B3LYP-D4/C-PCM run on first transition state in the aqueous oxidation of the Si-Sb bond of Si(OH)3-SbH2 (a cluster model of antimony-doped silicon) by HO2⁻, 3 further explicit waters, etchant at 1 mol/L, multistep oxidation; at this point: Si-O forms finished: length of the Si–Sb bond to the leaving group = 2.593 Å, imaginary frequency magnitude = 114 cm^-1, silicon–oxygen separation along the forming bond = 2.335 Å, angle of the bond being formed to the leaving-group bond = 78 degrees
B3LYP-D4/C-PCM run on first intermediate in the aqueous cleavage of the Si-Sb bond of Si(OH)3-SbH2 (a cluster model of antimony-doped silicon) by water, 3 further explicit waters, in pure water, associative path; at this point: adduct finished: length of the Si–Sb bond to the leaving group = 2.599 Å
B3LYP-D4/C-PCM run on third transition state in the aqueous cleavage of the Si-Sb bond of SiH2(OH)-SbH2 (a cluster model of antimony-doped silicon) by NH2O⁻, 3 further explicit waters, etchant at 1 mol/L, associative path; at this point: H transfer finished: length of the Si–Sb bond to the leaving group = 4.318 Å, imaginary frequency magnitude = 1248 cm^-1
B3LYP-D4/C-PCM run on second transition state in the aqueous cleavage of the Si-Sb bond of SiF3-SbH2 (a cluster model of antimony-doped silicon) by OH⁻, 3 further explicit waters, etchant at 1 mol/L, associative path; at this point: Si-Sb breaks finished: length of the Si–Sb bond to the leaving group = 3.550 Å, imaginary frequency magnitude = 62 cm^-1